Computed values

DD-PBE0 run on self-trapped hole center in the peroxide configuration (q = +2) in amorphous In-Ga-Zn oxide (1:4:1 cation ratio), on atoms within a few Å of an O site at the top of the valence band, originally bonded to Ga at 1.80 Å, In at 2.07 Å, Zn at 2.09 Å (remark: a learned potential made the glass; not checked against measurements, and a related check on crystals missed; a single hole may be bound too weakly; one site in one model; includes a lasting rearrangement of the glass) finished: effective correlation energy U = -1.71 eV
HISS run on interstitial H near the interface of pseudomorphic Si0.75Ge0.25 on Si(001), 6.8 Å into the Si from interface 1, bonded to 2 Si at charge +1, bonded to 1 Si at charge -1 (remark: one site in one model; the same calculation in HSE06 missed its lab check) finished: effective correlation energy U (charge 0) = -0.27 eV